Calculated properties

RPBE//r2SCAN+rVV10 run on Si(100)-(2×1), with one H on each dimer atom, etch step (*Si)2(*SiH)SiH + HCl(g) → (*Si)2(*SiH)SiCl + H2(g) (HCl replacing H), 1.18 nm² cell (remark: not checked against measurements) finished: adsorption energy before reaction (negative if bound) = 0.14 eV, reaction energy (from the separated reactants to the separated products) = -0.66 eV, reaction energy (from the separated reactants to the adsorbed products, before desorption) = -0.63 eV, desorption energy of the gaseous product = -0.03 eV